compound	space group	case	method	remark	result
Pt3Ag	P-6m2	substitutional Mg on the Ag site (MgAg), 1-in-9 replacement	DFT-r2SCAN	-	electronic density of states near the Fermi level (within about 0.4 eV) 0.989 states/eV per atom
BaSrIrGa	R3m	-	DFT-PBEsol	-	electronic density of states near the Fermi level (within about 0.2 eV) 0.798 states/eV per atom; average Fermi velocity 2.621 10⁵ m/s; arithmetic mean of the Voigt and Reuss shear moduli 6.91 GPa; VRH-averaged elastic modulus E 18.93 GPa; elastic constant C11 61.34 GPa; elastic constant C12 41.23 GPa
ThBrCl	P21/m	sheet, 2 layers	TASK	-	electronic density of states near the Fermi level (within about 0.2 eV) 0.418 states/eV per atom
kappa-phase Zr9Mo4O3	-	substitutional F on the O site (FO), 1-in-6 replacement	r2SCAN+SOC	-	electronic density of states near the Fermi level (within about 0.4 eV) 0.642 states/eV per atom
Hf3Zr3C4N2	P-3m1	neutral C on the N site (CN), 36-atom supercell	DFT-PBEsol	-	electronic density of states near the Fermi level (within about 0.4 eV) 0.184 states/eV per atom
Pd2GeO6	C2/m	sheet, layer count 2	r2SCAN+D3(BJ)	-	valence band maximum below the vacuum level 8.24 eV
Gd2ZrO5 (001) surface	Cmcm	thickness t = 5.4 Å	r2SCAN+SOC	-	electron affinity 1.27 eV
Cu7In	Fm-3m	neutral vacant Cu site (VCu) (next to 12 Cu), 32-atom supercell	DFT-PBEsol	-	electronic density of states near the Fermi level (within about 0.4 eV) 0.288 states/eV per atom
Mg3Hg2Se5	I-4m2	-	DFT-HSE06	-	theoretical bandgap 1.41 eV
Sc3In2GaN6	Pm	substitutional Zr on the Sc site (ZrSc) (site 3 of 3), 1-in-12 replacement	MACE-MPA-0 (machine-learned potential)	-	substitution energy E_sub 0.41 eV
CrCo2Ga	Fm-3m	Mn substituting for Cr, 1 in 8	PET-OMat-S (machine-learned potential)	-	substitution energy E_sub -0.49 eV
LiInS2 (100) surface	Pna2_1	thickness t = 13.8 Å	HISS	-	valence band maximum below the vacuum level 7.00 eV
TiMo3S7Se	Pm	substitutional Te on the S site (TeS) (site 6 of 7), 1-in-28 replacement	vdW-DF2	-	electronic density of states near the Fermi level (within about 0.4 eV) 0.339 states/eV per atom
FeGeOS	P2_12_12_1	-	DFT-r2SCAN	-	electronic density of states near the Fermi level (within about 0.4 eV) 0.381 states/eV per atom; spin polarisation of the electronic states near the Fermi level -5.23 %; max. atomic spin moment m_s 1.671 μB
La2PbI2	P-3m1	-	optB86b-vdW	-	elastic constant C44 9.07 GPa; Poisson's ratio (Voigt–Reuss–Hill average) 0.276
Mn6Co6WGe5	P-62m	pair arrangement: intermediate	BEEF-vdW	-	electronic density of states near the Fermi level (within about 0.4 eV) 0.891 states/eV per atom; spin polarisation of the electronic states near the Fermi level -16.15 %; max. atomic spin moment m_s 2.705 μB
Co3Ga2Al2	R-3m	(0001) surface, 19.2 Å film	DFT-r2SCAN	-	avg. NN distance r_NN 2.415 angstrom; height difference between the highest and lowest nuclei in the film 17.66 angstrom; minimum distance between any two atoms 2.394 angstrom
Sr2Pt3AgGe4	C222	In substituting for Ge (site 3 of 3), 1 in 12	DFT-PBEsol	-	substitution energy E_sub 0.26 eV
La3CoBi	I4/mcm	-	DFT-r2SCAN	-	electronic density of states near the Fermi level (within about 0.2 eV) 0.568 states/eV per atom
Cd2SeTe	Pmc2_1	substitutional As on the Se site (AsSe), 1-in-8 replacement	DFT-r2SCAN	-	a 4.485 angstrom; b-axis lattice constant 7.738 angstrom; unit cell dimension c 7.347 angstrom; avg. dopant–NN distance (4 neighbors) 2.592 angstrom; lattice volume change on a per-atom basis -0.223 %
Na5InS4	P21/m	(100) surface, 13.4 Å film	DFT-HSE06	-	electron affinity 1.98 eV
TaPt2SeS4Te	Cm	-	r2SCAN+D3(BJ)	-	atomic volume 20.9 A^3/atom
La5Ru2Sn	Fmmm	neutral interstitial O atom (O_i), 32-atom supercell	HISS	-	electronic density of states near the Fermi level (within about 0.4 eV) 0.649 states/eV per atom
double perovskite Sr2CuWO6 (100) surface	-	thickness t = 8.0 Å	DFT-PBEsol	-	electronic density of states near the Fermi level (within about 0.2 eV) 0.300 states/eV per atom; spin polarisation of the electronic states near the Fermi level -31.00 %; max. atomic spin moment m_s 0.475 μB
CrAlF6	R-3	neutral interstitial Cu atom (Cu_i), 32-atom supercell	DFT-PBEsol	-	net μ_spin per cell 13 μB; max. atomic spin moment m_s 2.698 μB
Li2TaNbO6	R3	substitutional Zr on the Ta site (ZrTa), 1-in-4 replacement	N12-SX	-	theoretical largest energy gap near the Fermi level 4.883 eV; theoretical energy of the lowest unoccupied state relative to the highest occupied state 0.000 eV; net μ_spin per cell 1 μB; max. atomic spin moment m_s 0.128 μB
CrCo3 (0001) surface	P6_3/mmc	thickness t = 7.8 Å	TM	doubtful	net magnetization 0.33 Bohr magnetons per atom
LaAu2Ge2	I4/mmm	substitutional Cu on the Au site (CuAu), 1-in-10 replacement	DFT-r2SCAN	-	a 4.434 angstrom; unit cell dimension c 10.50 angstrom; avg. dopant–NN distance (4 neighbors) 2.524 angstrom; lattice volume change on a per-atom basis -1.399 %
Au5In2 (110) surface	C2/c	thickness t = 9.6 Å	DFT-HSE06	doubtful: it includes the strain energy of another functional's geometry	E_surf 0.72 J/m^2
Nb2Rh5Pt5	C2/m	-	DFT-r2SCAN	-	minimum distance between any two atoms 2.669 angstrom
PbFCl-type CaHCl	-	neutral vacant H site (VH), 48-atom supercell	DFT-HSE06	-	theoretical largest energy gap near the Fermi level 3.187 eV; theoretical energy of the lowest unoccupied state relative to the highest occupied state 1.786 eV; net μ_spin per cell 1 μB; max. atomic spin moment m_s 0.044 μB
Cs2PoI6	Fm-3m	substitutional Bi on the Po site (BiPo), 1-in-4 replacement	DFT-PBEsol	doubtful: the moment doesn't fit the electron count, so bands are partly filled on this k-mesh	net μ_spin per cell 0.685 μB; max. atomic spin moment m_s 0.043 μB